Calculated properties

Within DFT (LDA), a (100)-oriented surface of hafnium titanium nitride HfTiN (space group Cmmm) (13.9 Å film) (remark: doubtful: it includes the strain energy of another functional's geometry) is found to have a surface energy per unit area of 2.44 J m-2.

Within DFT-PBE, norsethite BaMgC2O6 (11-20) (space group R-3m) (5.1 Å film) is found to have a surface energy per unit area of 0.69 J m-2.

Within DFT-PBEsol, the (100) surface of CoPdSi2 (space group P21) (13.9 Å film) (remark: doubtful: it includes the strain energy of another functional's geometry) is found to have a surface energy per unit area of 1.16 J m-2.

A (001)-oriented surface of lanthanum nickel silicide LaNiSi2 (space group Cmcm) (4.1 Å film) was studied in DFT-r2SCAN, where its surface energy per unit area equals 1.40 J m-2.

Within DFT (LDA), ordered PbSe0.5Te0.5 (001) (space group P-1) (21.8 Å film) (remark: doubtful: it includes the strain energy of another functional's geometry) is found to have a surface energy per unit area of 0.54 J m-2.

Within DFT (LDA), delta-Ni2Al3 (10-10) (10.5 Å film) (remark: doubtful: it includes the strain energy of another functional's geometry) is found to have a surface energy per unit area of 2.58 J m-2.

ScBS3 (100) (space group I-4m2) (6.8 Å film) was studied in DFT-PBEsol, where its surface energy per unit area equals 0.48 J m-2.

Experimentally, HfC (phase not stated) has a mean surface energy of 1.825 J/m² (1773 K, multiphase equilibrium). Within rVV10, B1 hafnium monocarbide (001) (4.6 Å film) (remark: doubtful: it includes the strain energy of another functional's geometry) is found to have a surface energy per unit area of 2.06 J m-2.